Formula, Symmetry, Theory, Result
RhAu, No. 70, PET-OMat-S (machine-learned potential), cell volume per atom 16.0 Å³ per atom
Cs₂KAlCl₆, No. 225, r2SCAN, εs 6.8
CaSnSeO6, P312, PBEsol+D3, hole effective mass (harmonic mean over directions) 3.545 m_e
molybdenum dioxide, No. 225, SOGGA, largest local spin magnetic moment μ_spin 1.782 μB